- hydroxylated monoclinic HfO2(001), with 7.6 bridging OH per nm², then modified (OH replaced by F: 5.7 per nm²), recoil ejection of HfF from the surface, single trajectory, E_recoil = 16.4 eV, HfF with its bridging ligands kicked collectively along the outward normal, 4 Hf–O + 1 Hf–F + 1 F–Hf bonds to the surface, Hf depth 1.16 Å below the top atom, cell area 1.06 nm², 0 K, leaving fragment = kicked atoms + ligands still attached − any lost: r2SCAN molecular dynamics (remark: may be off, as the trajectory didn't conserve energy well) inward force on the departing fragment at 13.3 fs 6.29 eV/Å, inward force on the departing fragment at 28.3 fs 5.34 eV/Å, inward force on the departing fragment at 43.3 fs 4.96 eV/Å, inward force on the departing fragment at 62.8 fs 5.75 eV/Å, inward force on the departing fragment at 85.3 fs 5.44 eV/Å, inward force on the departing fragment at 118.3 fs 2.81 eV/Å
- initially clean W(110) with 21.2 H atoms added per nm², recoil ejection of WH from the surface, WH incl. shared ligands, outward surface-normal recoil of 10.95 eV (one trajectory), 10 W-W, 3 W-H, 1 H-W surface bonds, W 1.21 Å below the top atom, 0.85 nm² cell, 0 K, fragment: kicked atoms plus attached ligands, detached ones removed: r2SCAN molecular dynamics inward force on the departing fragment at 16.19 fs 3.50 eV/Å, inward force on the departing fragment at 33.79 fs 3.70 eV/Å, inward force on the departing fragment at 51.39 fs 3.01 eV/Å, inward force on the departing fragment at 73.39 fs 3.35 eV/Å, inward force on the departing fragment at 97.59 fs 3.47 eV/Å, inward force on the departing fragment at 134.99 fs 3.18 eV/Å